Calculations on Cd_{Ag} (site 2 of 2) in tetragonal Ag2 As1 Mg1 S4 in I-4 (1 of 8 replaced) with PBEsol yield a density of states within about 0.4 eV of the Fermi energy of 0.276 states/eV per atom.